Computed values

HISS run on TiFeO3 in Amm2 finished: maximum local spin moment = 3.528 μB; vs lab value: TiFeO3 (R-3): ordered moment 4 μB (for Fe, approximate, neutron diffraction)